When trigonal AlIn5N6 in #157 is calculated with PBE, the volume is 15.0 Å³/atom.
When ZnHgI4 in P-4m2 (+1.2% biaxial strain in the (001) plane) is calculated with PBE+D3(BJ), the lowest optical phonon at the zone centre (negative if imaginary) is 14.65 cm⁻¹.
When a two-dimensional crystal of Ge2SeTe (+1.5% biaxial strain in its plane) is calculated with r2SCAN+rVV10, the electron affinity is 3.67 eV.
We ran PBEsol on rhombohedral Zn2SnGeO6 in #146 (+1.5% biaxial strain in the (0001) plane) and found that its hole mass (harmonic mean over directions) is 2.748 m_e.